{"formula": "Si(100)-(2×1), with one Br on each dimer atom", "case": "surface Si atom (bonded to 3 Si, and to O of the adsorbate; 2.1 Å below the adsorbate-free surface's top heavy atom) beside reacted MoO2Cl2 (turned into BrCl2MoO2 (with Br from the slab, on Si)), coverage 0.85 per nm²", "xc": "r2SCAN ΔSCF on r2SCAN+rVV10 geometries", "remark": "its lab check passed, but had no case like this; other products may be lower", "Si 2p3/2 core ionization energy (relative to the vacuum level of the surface with no adsorbate, calibrated using one experimental peak) [eV]": 105.48, "Si 2p3/2 relative binding energy (substrate line set to zero) [eV]": 0.79, "initial-state part of BE(Si 2p3/2) − BE(substrate Si 2p3/2) [eV]": 0.55, "final-state term of ΔEB(Si 2p3/2) relative to the substrate peak [eV]": 0.24}